LuAg2 (P6/mmm) | HSE | bulk elastic modulus 71 GPa
Ca5Mg (C2/m) | GGA-PBEsol | bulk elastic modulus 19 GPa
Cs4Au2PAs (Amm2) | r²SCAN | bulk elastic modulus 19 GPa
TiRhCoCd (F-43m) | r²SCAN | bulk elastic modulus 184 GPa
CeNiAs2 (P4/nmm) | PET-OMat-S (machine-learned potential) | bulk elastic modulus 95 GPa
Ta3Ti3In2 (I4mm) | r²SCAN | bulk elastic modulus 136 GPa
NaRbLa2O4 (P-6m2) | MACE-MPA-0 (machine-learned potential) (remark: doubtful: the cell is unstable against strain in DFT) | bulk elastic modulus 62 GPa
Rh2Al3 (P-3m1) | GGA-PBEsol | bulk elastic modulus 160 GPa
MnCu3Al2 (P4/mmm) | MACE-MPA-0 (machine-learned potential) (remark: not the ground state) | bulk elastic modulus 126 GPa
Sc5Hf3C8 (R-3m) | SevenNet-l3i5 (machine-learned potential) | bulk elastic modulus 175 GPa
Be4HgTe5 (I-4m2) | GFN1-xTB (tight binding) | bulk elastic modulus 79 GPa
Zn3AsCl3 (Pm) | r²SCAN | bulk elastic modulus 28 GPa
MgSnF6 (P312) | r²SCAN | bulk elastic modulus 56 GPa
Zr2Sn (P4/nmm), on the lattice of Zr2Ge | r²SCAN | bulk elastic modulus 173 GPa
CdHgZnSe3 (P3m1) | MACE-MPA-0 (machine-learned potential) | bulk elastic modulus 43 GPa
Ba3HfMn2O9 (P3m1) | SevenNet-l3i5 (machine-learned potential) | bulk elastic modulus 127 GPa
Cr2PtPdNi2 (P4/mmm) | PET-OMat-S (machine-learned potential) (remark: not the ground state) | bulk elastic modulus 192 GPa
BaPt3Cu2 (P6/mmm) | r²SCAN | bulk elastic modulus 139 GPa
Bi2CF2 (P-3m1), on the lattice of Y2CF2 | r²SCAN | bulk elastic modulus 183 GPa
B2 PdCu (Pm-3m) | GGA-PBEsol | bulk elastic modulus 189 GPa
NbNO5 (P4/nmm) | r²SCAN | bulk elastic modulus 146 GPa
Fe2CuAlC (P4/mmm) | r²SCAN (remark: doubtful) | bulk elastic modulus 178 GPa
Hf3Te (I-4) | PET-OMAD-S (machine-learned potential) | bulk elastic modulus 119 GPa
Pd3InSn2 (P6/mmm), on the lattice of Ni3InSn2 | GGA-PBEsol | bulk elastic modulus 278 GPa
ZrV3Co4Ge4 (Pm) | MACE-MPA-0 (machine-learned potential) | bulk elastic modulus 177 GPa
Ta3Cr4 (I4/mmm) | MACE-MPA-0 (machine-learned potential) | bulk elastic modulus 234 GPa
Co2B (I4/mcm) | r²SCAN | bulk elastic modulus 279 GPa
AlBAs2 (R3m) | GGA-PBEsol | bulk elastic modulus 91 GPa
YAu2Ga2 (P4/nmm) | SevenNet-0 (machine-learned potential) | bulk elastic modulus 93 GPa
Ta8Ru3In (P4/mmm) | r²SCAN | bulk elastic modulus 202 GPa
TlCuCdS2 (P2/c) | GGA-PBEsol | bulk elastic modulus 31 GPa
NbCoNi (Cmcm) | GGA-PBEsol | bulk elastic modulus 238 GPa